Calculated properties

HSE06 hybrid DFT predicts that sarcopside-type Ni3P2O8 (at 3 GPa) has a net spin moment of 0.46 μ_B/atom.

GGA-PBE predicts that Bi2RuFeO6 (space group R3, No. 146) (under biaxial strain of +3% in the (0001) plane) has a net spin moment of 0.37 μ_B/atom.

GGA-PBEsol gives FeCoB (space group Fmmm, No. 69) (+4.5% shear deformation between [010] and [100]) a net spin moment of 0.90 μ_B/atom.

PBE+U gives β-FeSO4 a net spin moment of 0.00 μ_B/atom.

r2SCAN meta-GGA predicts that CdMnSeTe (space group Cm, No. 8) (under uniaxial strain of +1.5% in the [100] direction, other dimensions fixed) has a net spin moment of 0.00 μ_B/atom.

rSCAN gives RhCo (space group Fd-3m) a net spin moment of 1.37 μ_B/atom.

GGA-PBEsol predicts that MnSi (space group F-43m) has a net spin moment of 1.19 μ_B/atom. Experimentally, MnSi (phase not stated) has a saturation moment per atom of 0.2 μB (helimagnet, moments aligned by field).

DFT-LDA gives Fe2PtNi (space group Pmmm, No. 47) (under biaxial strain of +0.8% in the (010) plane) a net spin moment of 1.55 μ_B/atom.